Calculated properties

Task: estimate the PBEsol ΔSCF on r2SCAN+rVV10 geometries result for a surface Zn atom (bonded to 3 O, and to Cl of the adsorbate; 1.7 Å below the adsorbate-free surface's top heavy atom) beside reacted SiCl4 (split into Cl3Si (on O and Zn) and Cl (on Ga)) on bare a-InGaZnO4 (coverage 0.86 × 10¹⁴ cm⁻²) (remark: its lab check passed, but had no case like this; one small patch, and a learned potential made the glass; other products may be lower).
Answer: XPS chemical shift of Zn 2p3/2 from the substrate component 0.47 eV